First-principles data

[r2SCAN+rVV10] SiHMe3 adsorbed on AlN(0001), with NH2 on three in four of the top Al atoms and NH3 on the rest, coverage 1.00 per nm², intact (remark: the slab has an unscreened polarization field): surface distortion energy = 0.00 eV, ΔE_def of the adsorbate = 0.00 eV, interaction energy between the distorted adsorbate and distorted surface = -0.35 eV, nonlocal vdW term of the adsorption energy = -0.24 eV
[HSE06+rVV10 on r2SCAN+rVV10 geometries] one Fe adatom on unsupported monolayer 1H-MoS2 with both S sites of one vertical column occupied by O (remark: the same calculation in r2SCAN+rVV10 missed its lab check; a site away from the opening is lower): E_sheet + E_free atom − E_sheet+atom at the most stable site = 1.21 eV, energy at the most stable site relative to an adatom on the pristine sheet = -0.18 eV
[PBE0-D3(BJ)//ωB97X-D3(BJ)] the gas-phase dissociative electron attachment e⁻ + SnF(NH2)3 → Sn(NH2)3 + F⁻ (remark: not checked against measurements): thermochemical threshold at 0 K = 1.61 eV
[transition-state theory on optB88-vdW//r2SCAN+rVV10] Cu2O(100) with 5.6 bridging OH/nm² (model of native copper oxide), reaction [C2H3O2]* + Ru(tmm)(CO)3 → [C2H3O2]Ru(tmm)(CO)2* + CO (Ru(tmm)(CO)3 = tricarbonyl(trimethylenemethane)ruthenium) at a full inhibitor layer of acetic acid (bound by AcOH + OH* → C2H3O2* + H2O; 5.6 per nm²), less one molecule per cell,, 1.43 nm² cell, gas at 10 Pa (remark: not checked against measurements; an unconfirmed saddle; with estimated vibrations): base-10 logarithm of the per-site net rate in s⁻¹ at 150 °C, assuming no competing reactions = -16.8, base-10 logarithm of the per-site net rate in s⁻¹ at 250 °C, assuming no competing reactions = -13.8, base-10 logarithm of the per-site net rate in s⁻¹ at 350 °C, assuming no competing reactions = -11.8
[PBEsol on HSE06 geometries] diamond cubic silicon (space group Fd-3m), H interstitial next to the C interstitial, charge 0, spin 1/2, about C1 symmetry, nucleus: C with 1 H at 1.10 Å and 3 Si at 1.84 to 1.91 Å, part of the defect, 1.84 Å from the atom with the most spin: net spin within the atom's Voronoi cell = 0.012 electrons
[r2SCAN meta-GGA] InGaZnO4 in the amorphous phase, Ga atom (bonded to 4 O and 1 H; to 5 O without the defect; 1.83 Å from the defect) at an O vacancy holding one H (charge +1; as H on metal; the missing O was bonded to 1 In, 1 Ga and 1 Zn; nearest metals Zn at 1.9 Å, Ga at 2.0 Å, In at 2.2 Å, Ga at 2.6 Å and Ga at 2.9 Å) (remark: such values missed their lab check; a learned potential made the glass): ⁷¹Ga quadrupole coupling C_Q (eQV_zz/h) = -12.7 MHz, electric field gradient asymmetry parameter = 0.69
[ωB97X-D3(BJ)] intermediate of the gas-phase ligand exchange NiCp2 + Al(CH3)3 → Ni(CH3)Cp + Al(CH3)2Cp, triplet, with both the old and the new bonds: r_Al–C (bond formed during the reaction) = 2.17 Å, Al-C MBO (bond formed on reaction) = 0.73
[RPBE//rev-vdW-DF2] RuCp2 adsorbed on Ru(10-15) precovered with 1.8 (Cp) per nm², 1.69 nm² cell (remark: the same calculation in rev-vdW-DF2 missed its lab check on clean surfaces): chemisorption or physisorption energy (negative if bound) = 0.76 eV
[RPBE//PBE0-D3(BJ)] gas-phase reaction CH2CCHC(CH2)OH → CH2CCHC(CH2)O + H (remark: not checked against measurements): ΔHr(T = 298 K) = 319.4 kJ mol⁻¹
[r2SCAN+rVV10//rev-vdW-DF2] reaction Cu(dmap)2* → Cu(CH3N(CH3)CH2CH(CH2)O)(dmap)* + H* on Al-terminated θ-CuAl2(001), dmap: 1-dimethylamino-2-propoxide (remark: the same calculation in rev-vdW-DF2 missed its lab check): activation barrier relative to the adsorbed reactant = 1.51 eV, ETS − E(gas-phase reactant) = -3.10 eV
[DFT (PBEsol)] bare Co(0001), band of the Co-S stretch of S bonded to C and three Co (mixed with the motion of the slab's own bonds; one mode per cell) at the reacting site after the step EtSH → SEt* + H* (EtSH dissociates at a bond to H), 0.8 nm² cell (remark: the product may have lower forms): average bond length for the stretching mode = 2.125 Å
[a collision-limit estimate on ωB97M(2)//PBE0-D3(BJ)] gas-phase reaction SnCl3(OEt) → SnCl2(OEt) + Cl (remark: not checked against measurements): log₁₀ of the upper-bound high-pressure-limit rate coefficient in s⁻¹ at 200 °C = -22.0, log₁₀ of the upper-bound high-pressure-limit rate coefficient in s⁻¹ at 300 °C = -15.2, log₁₀ of the upper-bound high-pressure-limit rate coefficient in s⁻¹ at 400 °C = -10.4
[DFT (PBEsol)] hexagonal Hf5Sn3 (space group P6_3/mcm), r2SCAN structure: mean Fermi velocity vF = 3.67 ×10⁵ m/s
[r2SCAN+rVV10] wurtzite AlN containing 33.3 at.% gallium relative to total cations, stress-free, one quasi-random Al32Ga16N48 cell: effective coordination number of aluminum = 4.0, mean interatomic distance from Al to its bonded neighbors = 1.891 Å, effective coordination number of gallium = 4.0, mean interatomic distance from Ga to its bonded neighbors = 1.942 Å, effective coordination number of nitrogen = 4.0, mean interatomic distance from N to its bonded neighbors = 1.906 Å
[HSE06 on r2SCAN geometries] amorphous In-Ga-Zn-O (In:Ga:Zn = 4:2:3), O atom (bonded to 3 In and 1 Zn; 3.28 Å from the defect) at an O vacancy holding two H (charge +2; as one H on metal and a hydroxyl; the missing O was bonded to 4 In; nearest metals In at 2.1 Å, In at 2.3 Å, In at 2.6 Å, In at 2.6 Å and In at 3.3 Å) (remark: such values missed their lab check; a learned potential made the glass): ¹⁷O NMR quadrupolar coupling parameter C_Q = -2.97 MHz
[r2SCAN+rVV10] freestanding (111)-oriented monoclinic HfO2 (P21/c) thin film with a thickness of 2 cation layers, with 4 H2O taken up on each face per 49 Å² cell (remark: not checked against measurements): ⟨q_Bader⟩ of cations in cation layer 1 (surface layer = 1, average of both faces) = 2.66 e
[HSE06 hybrid DFT] an O vacancy with added NH near the interface of amorphous HfO2 on amorphous In2O3, 0.6 Å into the amorphous In2O3 from interface 1 (remark: one site in one model; a lower structure may be missing; includes a wider rearrangement of the stack; not checked against measurements): binding energy with respect to a gas-phase NH radical, positive when bound, with charge q = +2 before and after = 2.70 eV
[ωB97M-V/SMD//B3LYP-D4 with no outer waters] the aqueous equilibrium [WO2(OH)2(H2O)2] + H3PO4 ⇌ [WO2(H2PO4)(OH)(H2O)2] + H2O, ligand, in any protonation state: phosphate (remark: not checked against measurements, and ωB97M-V/SMD's mean absolute error on binding constants is 8.1 log units): log_10 K (25 °C) = 2.8, standard Gibbs free energy of reaction at 25 °C = -15.9 kJ mol⁻¹
[ωB97X-D3(BJ)] gaseous CaI2⁻, doublet, anion of: calcium diiodide: Ca(center)–I(ligand) distance = 2.876 Å, I–Ca–I angle = 120 degrees
[LC-ωPBE-D3(BJ)/SMD//B3LYP-D4] the aqueous cleavage of the Si-N bond of Si(NH2)3-NHBH2 (a cluster model of SiBN) by acid hydrolysis with H3O⁺, 3 further explicit waters, etchant at 1 mol/L, an alternative to the lowest path found, associative path (remark: this method missed its lab check; ωB97M-V's Si-N barriers are far below those from measured etch rates): effective activation Gibbs energy at 25 °C (maximum rise above the lowest preceding minimum, reactants included) = 129.9 kJ mol⁻¹
[CCSD(T)//ωB97X-D3(BJ)] gaseous SiMe2(OMe)2, name: dimethoxydimethylsilane (remark: not checked against measurements): ionization energy without geometry relaxation = 10.29 eV, adiabatic ionisation potential (AIP) = 9.35 eV
[ωB97M-V/C-PCM//B3LYP-D4] the aqueous reaction HOCl + Si(OH)2(GeH3)2 → HCl + Si(OH)2(GeH3)(OGeH3), undissociated molecules at 1 mol/L in pure water, no explicit solvent (remark: checked against only a few measurements): change in Gibbs energy on reaction at 25 °C = -385.3 kJ mol⁻¹
[HSE06 on r2SCAN+rVV10 geometries] free-standing (101)-cut membrane of rutile-structured TiO2 (P42/mnm) comprising 6 cationic layers, in-plane lattice relaxed, with areas as cut, bare (remark: not checked against measurements; these methods wrongly put other TiO2 phases below rutile): relative energy with respect to the bulk rutile phase (P42/mnm) = 290.0 meV per cation
[HSE06-D3//r2SCAN+rVV10] SiPh(OMe)3 adsorbed on dried amorphous SiO2, with strained, exposed Si and 1.4 free OH per nm², coverage 0.69 per nm², intact (remark: the same calculation in r2SCAN+rVV10 missed its lab check; one small patch, and a learned potential made the glass; the surface is metastable, as it has a lower form; at best metastable, as a reacted form is lower in r2SCAN+rVV10): E_slab+ads − E_slab − E_ads,free = -1.78 eV
[r2SCAN + T-matrix and Boltzmann transport] 4H-silicon carbide, Ge atom occupying a Si lattice site, 4H polytype, hexagonal (h) Si site, neutral, 1e20 defects/cm³, averaged over directions (remark: this method missed its lab check): lattice thermal conductivity at 300 K with defect scattering from the mass difference only = 229 W/(m K), LTC at 300 K with the defect modelled solely by changes in interatomic force constants = 411 W/(m K)
[HSE06 on r2SCAN geometries] amorphous In-Zn oxide (In:Zn = 2:1), O atom (bonded to 4 In; 3.44 Å from the defect) at an O vacancy (charge 0; the missing O was bonded to 3 In; nearest metals In at 1.7 Å, In at 1.8 Å, In at 2.8 Å, In at 3.3 Å and In at 3.7 Å) (remark: such values missed their lab check; a learned potential made the glass): ¹⁷O NMR quadrupolar coupling parameter C_Q = -2.26 MHz
[r2SCAN-D4/SMD//B3LYP-D4 with no outer waters and a literature proton hydration energy] acid dissociation [Zn(OH)2(H2O)3] ⇌ [Zn(OH)3(H2O)]⁻ + H2O + H⁺ in aqueous solution (remark: the same calculation in ωB97M-V/SMD missed its lab check; the method's mean absolute error on like measurements is 4.0 log units): pK_a at 25 °C = 10.6
[optB88-vdW//rev-vdW-DF2] CH3 adsorbed on Mo(110) precovered with 1.7 PhEt per nm², 1.75 nm² cell, PhEt: ethylbenzene (remark: the same calculation in rev-vdW-DF2 missed its lab check on clean surfaces; the search may have missed a lower arrangement of the layer): chemisorption or physisorption energy (negative if bound) = -2.51 eV
[B3LYP-D4/C-PCM] second intermediate in the aqueous cleavage of the Si-O bond of SiF3-OSi(OH)F2 (a cluster model of SiO2) by HF with H3O⁺, 3 further explicit waters, etchant at 1 mol/L, its parts already together, associative path; at this point: adduct: Si–O(leaving group) distance = 1.708 Å
[ωB97M-V//PBE0-D3(BJ)] gas-phase reaction SbH2(OtBu) → SbH2(OH) + Me2C=CH2 (remark: not checked against measurements): one-step activation enthalpy at 298 K = 235.2 kJ mol⁻¹, single-step Gibbs free energy barrier at 298 K and 1 bar = 232 kJ mol⁻¹, single-step Gibbs free energy barrier at 500 K and 1 bar = 230 kJ mol⁻¹, single-step Gibbs free energy barrier at 700 K and 1 bar = 229 kJ mol⁻¹
[detailed balance with unit sticking on RPBE//rev-vdW-DF2] O2* on Rh(111) (remark: the same calculation in rev-vdW-DF2 missed its lab check on binding energies; some starts fell apart, so it may be short-lived): log10 of the desorption rate constant in s⁻¹ at 200 °C = 7.3, log10 of the desorption rate constant in s⁻¹ at 300 °C = 8.9, log10 of the desorption rate constant in s⁻¹ at 400 °C = 10.0
[r2SCAN meta-GGA] C (space group Fd-3m), in shear on (111) along [11-2], other stresses relaxed: strain normal to the shear plane at 21% shear strain = 1.6 %, strain normal to the shear plane at 24.5% shear strain = 2.0 %, strain normal to the shear plane at 28% shear strain = 2.5 %, strain normal to the shear plane at 31.5% shear strain = 2.9 %, strain normal to the shear plane at 33.2% shear strain = 3.0 %